At the r2SCAN+rVV10 level, a gain peak (mostly the O-H stretch of weakly hydrogen-bonded OH bonded to Si; the lower in wavenumber of 2 such) in the infrared difference spectrum (after less before, reacting groups only, field normal to the surface, 20 cm-1 line width) of the step O-SiMe3* + [AlMe2(OiPr)]2 → O-Al2Me3(OiPr)2* + SiMe4 (earlier: SiMe3(NMe2) binds at O-H and loses NMe2 as HNMe2) on SiO₂(101) (α-cristobalite, 4.9 single silanols/nm²) (1.6 nm² supercell) (remark: such values missed their lab check in r2SCAN+rVV10; the product may have lower forms) shows a harmonic wavenumber of 3712 1/cm.